Formula, System, Functional, Remark, ¹¹⁵In C_Q [MHz], η (EFG)
amorphous InGaZnO4 (cooled at 3 K/ps), "In atom (with a share of the trapped electrons; neighbours O at 2.21, 2.23, 2.29, 2.33 and 2.60 Å; nearest metal Ga at 2.60 Å; 1.83 Å from the defect) at an O vacancy holding one H (charge -1; as H on metal; the missing O was bonded to 2 In and 1 Ga; nearest metals Ga at 1.5 Å, In at 1.8 Å, In at 2.3 Å, Zn at 3.1 Å and Zn at 3.2 Å)", LAK on r²SCAN geometries, "such values missed their lab check, which had only other elements; a learned potential made the glass; it may ionize in a larger cell; metals trap two of the electrons, and in HSE06 such forms are almost never as stable as charge +1", -272, 0.66